Simulation summary

With PBE, we obtain for the (001) face of Ge5 Si1 Ta3 (C2) (6.8 Å thick) a work function Φ of 4.33 eV. With PBE, we obtain for the (11-20) face of nickel indium antimonide (Ni4InSb) (P-6m2) (8.6 Å thick) an average nearest-neighbour interatomic distance of 2.536 Å, a film thickness t from the outermost nuclear positions of 7.278 Å and a shortest nearest-neighbor distance of 2.442 Å. With LDA, we obtain for the (11-20) face of Ge1 Si1 Sn2 (P3m1) (8.6 Å film with H-terminated surfaces) an E_vac − E_VBM of 4.63 eV. With RPBE+D3, we obtain for the (010) face of Al1 Ge1 Na3 Se1 (Ima2) (6.9 Å thick) (remark: doubtful: it includes the strain energy of another functional's geometry) a surface energy of 0.40 J/m².